First-principles data

Crystal & Case & Functional & Remark & Bader charge of the reacting O atom at the transition state [e] & Bader charge of the reacting Si atom at the transition state [e] \\
\hline
methylated amorphous SiO2 (a model of SiOCH), with 2.8 Si-CH3 and 1.4 OH per nm² & reaction O-H* + SiH(NMe2)3 → O-Si(NMe2)3* + H2 (SiH(NMe2)3 = tris(dimethylamino)silane), 1.45 nm² cell & r2SCAN+rVV10 & one patch of a glass that a learned potential made; the slab may have a lower form & -1.55 & 3.16 \\